Simulation summary

r²SCAN gives cubic MnCoIrAl [No. 216] a distance between the nearest cobalt and aluminum atoms of 2.57 Å, a distance between the nearest manganese and cobalt atoms of 2.57 Å and a distance between the nearest manganese and iridium atoms of 2.57 Å.

r²SCAN predicts that rhombohedral BaIr6Al12 [No. 166] has an interband part of Im ε(ω) at a photon energy of 3 eV of 14 and an interband part of Im ε(ω) at a photon energy of 5 eV of 9.8.

r2SCAN shifted to the HSE06 gap gives trigonal BiGaV2O8 [No. 164] a long-wavelength index of refraction of 2.12, an electronic part of the relative permittivity (ε_el) of 4.51, an index of refraction at 589 nm of 2.20, a birefringence in the long-wavelength limit of 0.069, a birefringence at 589 nm of 0.054 and a V-number of 21.

r²SCAN gives trigonal Ti3Cu4Al2 [No. 164] a N(E_F) of 0.32 per eV per atom.

r2SCAN+rVV10 gives monoclinic Tl2SbBr5 [No. 5] a heat of formation of -0.75 eV per atom.

r²SCAN predicts that orthorhombic CrFeAs2 [No. 58] has a mean Cr Bader volume of 10.8 Å³, a mean Fe Bader volume of 11.4 Å³ and a mean As Bader volume of 21.1 Å³.

r2SCAN+rVV10 predicts that Ba4SnBi4 [P42/nmc] has an average Ba Bader charge of 1.29 e, an average Sn Bader charge of 0.01 e and an average Bi Bader charge of -1.30 e.

r2SCAN+rVV10 predicts that monoclinic CaY5Sb6 [No. 12] has a wavelength of the dip in reflectivity of 520 nm and a minimum reflectance of the dip of 31 %.

r²SCAN predicts that tetragonal Pt9CuSn2 [No. 123] has a distance between the nearest platinum and copper atoms of 2.73 Å, a smallest platinum–platinum separation d_min of 2.73 Å and a distance between the nearest platinum and tin atoms of 2.81 Å.

r2SCAN+rVV10 gives Cs2AgPmI6 [P-3m1] a m_e* in the ab plane of 0.56 m0 and an effective electron mass in the c direction of 8.6 m0.

r2SCAN+rVV10 predicts that trigonal RbPbInCl6 [No. 163] has an EFG tensor eigenvalue V_zz for Rb of -0.026 ×10²¹ V/m², an EFG asymmetry parameter η at the Rb site of 0.00, a Rb quadrupolar coupling constant C_Q (absolute value) of 0.085 MHz, a highest zero-field quadrupole resonance frequency of the Rb nuclei of 0.043 MHz, an EFG tensor eigenvalue V_zz for Pb of 7.45 ×10²¹ V/m² and an EFG asymmetry parameter η at the Pb site of 0.00.

r²SCAN gives orthorhombic La3AgZn3 [No. 44] a resistivity–mean free path product along the worst axis of 28.3 ×10⁻¹⁶ Ω m².